When RuIrGeSi in P4mm is calculated with PET-OMat-S (machine-learned potential) (remark: without LO-TO splitting), the highest phonon wavenumber at q = 0 (without LO–TO splitting) is 393 cm⁻¹. We ran r2SCAN meta-GGA on Ga2AlAs3 in P3m1 (+3.6% (0001) biaxial strain, out-of-plane dimension fixed) (remark: without LO-TO splitting) and found that its highest phonon wavenumber at q = 0 (without LO–TO splitting) is 363 cm⁻¹. We ran rVV10 on ZrSn2S5Se in P3m1 (remark: without LO-TO splitting) and found that its highest phonon wavenumber at q = 0 (without LO–TO splitting) is 329 cm⁻¹. When HfAuAl in F-43m is calculated with PET-MAD-S 1.6 (machine-learned potential) (remark: without LO-TO splitting), the highest phonon wavenumber at q = 0 (without LO–TO splitting) is 251 cm⁻¹. We ran r2SCAN meta-GGA on Ga2Al2As3P in Cmm2 (remark: without LO-TO splitting) and found that its highest phonon wavenumber at q = 0 (without LO–TO splitting) is 409 cm⁻¹. We ran HSE06 hybrid DFT on CdCrF6 in R-3 (remark: without LO-TO splitting) and found that its highest phonon wavenumber at q = 0 (without LO–TO splitting) is 652 cm⁻¹. We ran DFT (PBEsol) on InGa2AlSb4 in Amm2 (remark: without LO-TO splitting) and found that its highest phonon wavenumber at q = 0 (without LO–TO splitting) is 309 cm⁻¹. When Sn2Ge5Si in P3m1 is calculated with PET-OMat-S (machine-learned potential) (remark: without LO-TO splitting), the highest phonon wavenumber at q = 0 (without LO–TO splitting) is 360 cm⁻¹. When Au2B in Pnnm (at the lattice parameters of Pt2B) is calculated with r2SCAN meta-GGA (remark: without LO-TO splitting), the highest phonon wavenumber at q = 0 (without LO–TO splitting) is 561 cm⁻¹. We ran r2SCAN meta-GGA on AuAs3O8 in C2/m (remark: without LO-TO splitting) and found that its highest phonon wavenumber at q = 0 (without LO–TO splitting) is 948 cm⁻¹. When Na2ThAs2 in P-3m1 is calculated with r2SCAN meta-GGA (remark: without LO-TO splitting), the highest phonon wavenumber at q = 0 (without LO–TO splitting) is 199 cm⁻¹. We ran PET-OMAD-S (machine-learned potential) on In3Ga2AsSb4 in R3m (uniaxial strain ε = -1.5% along [0001]) (remark: without LO-TO splitting) and found that its highest phonon wavenumber at q = 0 (without LO–TO splitting) is 242 cm⁻¹. We ran SevenNet-0 (machine-learned potential) on Pt6InAl in P4/mmm (remark: without LO-TO splitting) and found that its highest phonon wavenumber at q = 0 (without LO–TO splitting) is 191 cm⁻¹. We ran r2SCAN meta-GGA on aluminum (Al) in P6/mmm (remark: without LO-TO splitting) and found that its highest phonon wavenumber at q = 0 (without LO–TO splitting) is 339 cm⁻¹. When CaMg2As2O8 in P-3 is calculated with MACE-MPA-0 (machine-learned potential) (remark: without LO-TO splitting), the highest phonon wavenumber at q = 0 (without LO–TO splitting) is 970 cm⁻¹. When Pb4CdSTe4 in R-3m (uniaxial strain ε = +1% along [1-100]) is calculated with HSE06 hybrid DFT (remark: without LO-TO splitting), the highest phonon wavenumber at q = 0 (without LO–TO splitting) is 189 cm⁻¹. We ran r2SCAN meta-GGA on HgZnSi2Bi4 in I-4 (remark: without LO-TO splitting) and found that its highest phonon wavenumber at q = 0 (without LO–TO splitting) is 300 cm⁻¹. We ran HSE06 hybrid DFT on TaNbCo6Al4 in I4/mmm (remark: without LO-TO splitting) and found that its highest phonon wavenumber at q = 0 (without LO–TO splitting) is 417 cm⁻¹. When InAl2N3 in P-3m1 (at a pressure of 3 GPa) is calculated with DFT (PBEsol) (remark: without LO-TO splitting), the highest phonon wavenumber at q = 0 (without LO–TO splitting) is 712 cm⁻¹. We ran HSE06 hybrid DFT on Rb2LiBi in Cmcm (+2% biaxial strain in the (001) plane, other dimensions held) (remark: without LO-TO splitting) and found that its highest phonon wavenumber at q = 0 (without LO–TO splitting) is 395 cm⁻¹. When BaGa2As2 in R-3m is calculated with r2SCAN meta-GGA (remark: without LO-TO splitting), the highest phonon wavenumber at q = 0 (without LO–TO splitting) is 274 cm⁻¹. We ran DFT (PBEsol) on Pd2NiGe4 in R-3m (remark: without LO-TO splitting) and found that its highest phonon wavenumber at q = 0 (without LO–TO splitting) is 286 cm⁻¹. When CdHg4S4Se in R3m is calculated with PET-OMAD-S (machine-learned potential) (remark: without LO-TO splitting), the highest phonon wavenumber at q = 0 (without LO–TO splitting) is 283 cm⁻¹. When SrCd2O3 in Immm is calculated with DFT (PBEsol) (remark: without LO-TO splitting), the highest phonon wavenumber at q = 0 (without LO–TO splitting) is 553 cm⁻¹. We ran SevenNet-0 (machine-learned potential) on ZrZnPb2 in P4/mmm (at a pressure of 1.5 GPa) (remark: without LO-TO splitting) and found that its highest phonon wavenumber at q = 0 (without LO–TO splitting) is 107 cm⁻¹. We ran HSE06 hybrid DFT on MgPtCuTl in F-43m (remark: without LO-TO splitting) and found that its highest phonon wavenumber at q = 0 (without LO–TO splitting) is 232 cm⁻¹. When B5P2As2Sb in R3m is calculated with PET-MAD-S 1.6 (machine-learned potential) (remark: without LO-TO splitting), the highest phonon wavenumber at q = 0 (without LO–TO splitting) is 806 cm⁻¹. When double perovskite Ba2ScTaO6 is calculated with r2SCAN meta-GGA (remark: without LO-TO splitting), the highest phonon wavenumber at q = 0 (without LO–TO splitting) is 813 cm⁻¹. We ran r2SCAN meta-GGA on TlGaCl2F4 in C2/m (remark: without LO-TO splitting) and found that its highest phonon wavenumber at q = 0 (without LO–TO splitting) is 517 cm⁻¹. We ran SevenNet-0 (machine-learned potential) on TiPtNiZn in I-4m2 (remark: doubtful: it relaxed to a cell whose proportions differ from the given one's by over 8%; without LO-TO splitting) and found that its highest phonon wavenumber at q = 0 (without LO–TO splitting) is 181 cm⁻¹. When MgRuIrSn in F-43m is calculated with DFT (PBEsol) (remark: without LO-TO splitting), the highest phonon wavenumber at q = 0 (without LO–TO splitting) is 308 cm⁻¹. We ran HSE06 hybrid DFT on Nb2IrCo3 in R-3m (at the lattice parameters of Zr2IrCo3) (remark: doubtful: the cells may be in different spin or electronic states, so their differences needn't come from the stated change; without LO-TO splitting) and found that its highest phonon wavenumber at q = 0 (without LO–TO splitting) is 372 cm⁻¹.